Compound	System	Functional	Remark	IR intensity per cell with the field normal to the surface [km/mol]
unpassivated Ge(100) reconstructed into asymmetric dimers with p(2×2) periodicity	band of the symmetric C-H stretch of CH2 bonded to C and N (the lower in wavenumber of 2 such; one mode per cell) at the reacting site after the step Hf(NEtMe)4 → Hf(NEtMe)3* + NEtMe*, cell area 1.3 nm²	r2SCAN+rVV10	not checked against measurements; the product may have lower forms	19
hydroxylated MgO(111), with 13.1 bridging OH per nm²	band of the C-H stretch of CH3 bonded to N (the highest in wavenumber of 3 such; 3 modes per cell) at the reacting site after the step O-H* + Hf(NMe2)4 → O-Hf(NMe2)3* + HNMe2, 0.9 nm² cell	r2SCAN+rVV10	not checked against measurements; the product may have lower forms	9.9
amorphous InGaZnO4 with 6.9 OH per nm²	band of the antisymmetric C-H stretch of CH3 bonded to Al (2 modes per cell) at the reacting site before the step O-AlMe(OiPr)* + H2O → O-Al(OH)(OiPr)* + CH4 (earlier: AlMe2(OiPr) monomer binds at O-H and loses Me as CH4), 1.2 nm² cell	PBEsol	not checked against measurements; one small patch, and a learned potential made the glass	0.7
hydroxylated monoclinic HfO2(-111), with 2.3 terminal OH and 2.3 bridging OH per nm²	band of the bend of OH bonded to two Hf (the 4th highest in wavenumber of 4 such; one mode per cell) at the reacting site after the step O-H* + SiH3(NSi2H6) → O-SiH3* + disilazane, 1.3 nm² cell	rev-vdW-DF2	not checked against measurements; the product may have lower forms	14